First-principles data

compound; case; method; r(Sn-N) [Å]; r(Sn-O) [Å]; N-Sn-O bond angle [°]
gaseous Sn(hmds)(OH)⁻; doublet, anion of: (bis(trimethylsilyl)amido)(hydroxo)tin; ωB97X-D3(BJ); 2.206; 2.077; 92